Sb₄Se₃Te₃ [C2/m]; r2SCAN+D3(BJ); mean distance from Sb to its 6 nearest neighbours: 2.983 Å
Bi₂Sb₂SeTe₅ [P2/m]; PBE+D3(BJ); mean distance from Sb to its 6 nearest neighbours: 3.034 Å
Na₄TaSb₃O₁₂ [P1̄]; PBE; mean distance from Sb to its 6 nearest neighbours: 2.009 Å
Bi₃SbSe₃Te₃ [Cm]; r2SCAN+D3(BJ); mean distance from Sb to its 6 nearest neighbours: 3.004 Å; mean distance from Bi to its 6 nearest neighbours: 3.057 Å